Formula & Symmetry & Case & Theory & Result \\
\hline
hexagonal KLa₂Te₃ & P6₃/mmc & - & GGA-PBEsol & shear modulus G 17 GPa; elastic modulus (E) 45 GPa \\
orthorhombic HgAuTeI & Pmma & (0 1 0) facet & r²SCAN+rVV10 & γ_surf 0.21 J/m^2 \\
Li3VO4 & Pnma & - & r²SCAN+U & ΔE_f -2.50 eV atom⁻¹ \\
cubic ThHf₅N₈ & P4₃32 & - & r²SCAN & mean atomic volume 14.1 A^3/atom \\
orthorhombic OsIr₂ & Cmcm & (3 1 0) facet & r²SCAN & γ_surf 2.95 J/m^2 \\
monoclinic AcNi₂As₂ & P2₁/m & (3 0 -1) facet, without spin polarization & r²SCAN & γ_surf 0.98 J/m^2 \\
tetragonal NaLiMgZn₂Sn₂S₈ & P-4 & - & the study of doping limits (r²SCAN, against HSE06's band edges) & p-type Fermi level limit above E_v 1.54 eV; n-type doping limit below the conduction band minimum 0.56 eV; doping limit (lesser of n-type and p-type) 0.56 eV \\
YRhMoO6 & P21/c & - & r²SCAN & compression modulus 178 GPa \\